| crystal | space group | system | measured | functional | remark | result |
|---|---|---|---|---|---|---|
| hexagonal IrAg intermetallic | P6̄m2 | keeping the CoAg lattice | - | RPBE | - | calculated band gap E_g 0.00 eV |
| rhombohedral Hf₂Ti₂CrC₅ (hafnium titanium chromium carbide) | R3̄m | biaxial ε_∥ = -2%, (0001) plane | - | PBEsol | - | mean atomic volume 10.2 Å^3/atom |
| monoclinic MnBr₂ (manganese bromide) | C2/m | biaxial ε_∥ = -0.8%, (001) plane | unstrained MnBr2 (hexagonal, P-3m1): density 4.39 g/cm³ | r2SCAN+rVV10 | - | a-axis length 6.587 Å; b-axis lattice constant 3.802 Å; unit-cell edge length c 6.668 Å; crystallographic density D_x 4.526 g/cc; average nearest-neighbor distance 2.671 Å; shortest Br nearest-neighbour distance 2.671 Å |
| Mn3Fe2Ni | Pmm2 | - | - | MEAM (force field) | - | incompressibility 153 GPa |
| monoclinic SnSi₂O₆ | C2 | at 1.5 GPa | - | r2SCAN | - | longest Si–neighbour distance in the first coordination sphere 1.631 Å; relative change in volume ΔV/V_0 -4.172 % |
| BaSrTiSnO6 | P4mm | - | - | revPBE | - | calculated band gap E_g 1.97 eV |
| RbNaMnO2 | Cccm | - | - | PBE+U | - | net magnetization 0.00 μ_B/atom |
| monoclinic Ti₂MoFe intermetallic | P2/m | -1% uniaxial deformation along [001] | - | PBE | - | a-axis length 2.777 Å; b-axis lattice constant 4.146 Å; unit-cell edge length c 5.090 Å; crystallographic density D_x 7.084 g/cc; average nearest-neighbor distance 2.567 Å; shortest Mo nearest-neighbour distance 2.604 Å |
| trigonal Pb₄Nb₂O₉ (lead niobium oxide) | P3̄m1 | - | - | PBE | - | average electron effective mass 0.68 mₑ |
| orthorhombic HfTi₂VO₈ (hafnium titanium vanadium oxide) | Cmmm | biaxial ε_∥ = +1.6%, (010) plane | - | PBE | doubtful: the average over energy may be far from the value at the Fermi level itself, and can even change the other way | N(E) within ~0.4 eV of E_F 0.268 states/eV per atom; near-E_F spin polarization 94.89 % |
| rhombohedral BiSbSe₂Te | R3m | - | - | PBE+D3(BJ) | - | mean atomic volume 28.9 Å^3/atom |
| GaSb (gallium antimonide) | - | - | - | LDA | - | mean atomic volume 27.8 Å^3/atom |
| cubic RuGe₂ (ruthenium germanide) | Fm3̄m | keeping the RuCu₂ lattice | - | PBE | - | calculated band gap E_g 0.00 eV |
| trigonal Cd₂Zn₂S₃Se | P3m1 | - | - | PBEsol | doubtful | mean high-frequency relative permittivity 6.769; static refractive index n(0) averaged over directions 2.602 |
| anatase-type ZrO₂ | - | -0.75% uniaxial deformation along [001] | unstrained ZrO2 (phase not stated): density 6000 kg/m³ (engineering ceramic) | PBEsol | - | a-axis length 4.011 Å; unit-cell edge length c 10.58 Å; crystallographic density D_x 4.809 g/cc; average nearest-neighbor distance 2.068 Å; shortest Zr nearest-neighbour distance 2.068 Å; longest Zr–neighbour distance in the first coordination sphere 2.140 Å |
| rock-salt SnSb | Fm-3m | +2.4% biaxial strain in the (001) plane, other dimensions held | - | PBEsol | - | average nearest-neighbor distance 3.045 Å; shortest Sn nearest-neighbour distance 3.045 Å; longest Sn–neighbour distance in the first coordination sphere 3.118 Å |